First-principles data

Task: estimate the RPBE result for MgAgAs-type ScAuSn (remark: without LO-TO splitting).
Answer: highest phonon wavenumber at q = 0 (without LO–TO splitting) 190 cm⁻¹